Computed values

Cu₂Sb₂Se₅ (space group C2/m, No. 12) by PBEsol+D3(BJ) => density of states within about 0.2 eV of the Fermi energy 0.545 states/eV per atom
MgHfBi, (100)-cut slab, about 11 Å thick ({110} on the underlying tetragonal axes), with Hg for the outermost Mg by r2SCAN => density of states within about 0.2 eV of the Fermi energy 0.357 states/eV per atom
(10-10)-oriented PdPtSb₂ surface (space group P-3m1, No. 164), 10.7 Å film by HSE06 (remark: doubtful) => density of states within about 0.2 eV of the Fermi energy 0.417 states/eV per atom
Ta5Mn4Rh (space group P4/mmm), (101) surface, 11.8 Å film by vdW-DF-cx => density of states within about 0.2 eV of the Fermi energy 0.713 states/eV per atom, spin polarization P close to the Fermi level -9.76 %, maximum local spin moment 3.818 μ_B
(101)-oriented ScV₂ surface (space group I4/mmm, No. 139), 9.0 Å film by HSE06 => density of states within about 0.2 eV of the Fermi energy 0.686 states/eV per atom
SrPd5Bi2 (space group Immm), (001) surface, 5.7 Å film by mTASK => density of states within about 0.2 eV of the Fermi energy 0.684 states/eV per atom
(10-11)-oriented IrCo surface (space group R-3m, No. 166), 6.8 Å film by r2SCAN (remark: doubtful: this method may have relaxed the cell to another structure than the given one) => density of states within about 0.2 eV of the Fermi energy 0.936 states/eV per atom, spin polarization P close to the Fermi level -19.22 %, maximum local spin moment 2.180 μ_B
Zr₂Ti₂C₃ (space group C2/m, No. 12) by PBEsol => density of states within about 0.2 eV of the Fermi energy 0.436 states/eV per atom, Voigt–Reuss–Hill shear modulus 139.2 GPa, isotropic Young's modulus in the Voigt–Reuss–Hill (VRH) scheme 334.9 GPa, Hill-averaged Poisson ratio 0.203, polycrystalline P-wave velocity 8.092 km/s, vt (polycrystal) 4.940 km/s
(110)-oriented D03 Fe₃Ge surface, 6.0 Å film by MGGAC => density of states within about 0.2 eV of the Fermi energy 0.691 states/eV per atom, maximum local spin moment 2.974 μ_B
(110)-oriented MgIrRhAl surface (space group F-43m, No. 216), 10.7 Å film by PBEsol (remark: doubtful) => density of states within about 0.2 eV of the Fermi energy 0.464 states/eV per atom
LaGaAl3 (space group I4mm), (100) surface, 8.5 Å film by r2SCAN+rVV10+SOC => density of states within about 0.2 eV of the Fermi energy 0.428 states/eV per atom
Zr₃GaO (space group Cmcm, No. 63) by HISS => density of states within about 0.2 eV of the Fermi energy 0.373 states/eV per atom
(11-20)-oriented Hf₂NiCu₃Al₂ surface (space group P3m1, No. 156), 8.3 Å film by PBEsol => density of states within about 0.2 eV of the Fermi energy 0.735 states/eV per atom
(100)-oriented Ti₂Pt₂Pd surface (space group P4/mbm, No. 127), 3.6 Å film by HSE06 => density of states within about 0.2 eV of the Fermi energy 0.491 states/eV per atom
HfCu4Zn4 (space group I4/mmm), (100) surface, 12.6 Å film by vdW-DF2 => density of states within about 0.2 eV of the Fermi energy 0.406 states/eV per atom
Ge₅Si₃C₂ (space group Imm2, No. 44) by HISS => density of states within about 0.2 eV of the Fermi energy 0.036 states/eV per atom